DFT results

At the r²SCAN+U level, monoclinic Mg(VO)$_{2}$(PO$_{4}$)$_{2}$ in C2/m shows a hole effective mass along [010] of 18 m_0.

According to DFT (r2SCAN), MnPd3Au2 in Cmmm has a Mn 3d PDOS per atom integrated over occupied states of 5.4, a centre of gravity of the occupied Mn 3d states with respect to the Fermi energy of -3.07 eV, a Pd 4d PDOS per atom integrated over occupied states of 9.4, a centre of gravity of the occupied Pd 4d states with respect to the Fermi energy of -2.40 eV, an Au 5d PDOS per atom integrated over occupied states of 9.7 and a centre of gravity of the occupied Au 5d states with respect to the Fermi energy of -4.12 eV.

According to DFT (r2SCAN), Ta3Nb4In in P4/mmm (remark: metallic, and in good metals electrons carry most of the heat) has a ratio of bulk modulus to shear modulus of 3.36, a P-wave velocity V$_{P}$ of 4.60 km/s, a shear wave velocity of 2.12 km/s, an average acoustic velocity of 2.39 km/s, a Debye temperature θ$_{D}$ of 270 K and a κ$_{L}$,min of 0.71 W/m·K.

According to r²SCAN + spin-orbit coupling, α-sodium aluminium hydride has a hole-band spin splitting of 0.00 meV, a VB spin-splitting coefficient α of 0.00 eV Å, a SOC-induced conduction-band spin splitting of 0.00 meV and a conduction-band spin-splitting coefficient α of 0.00 eV Å.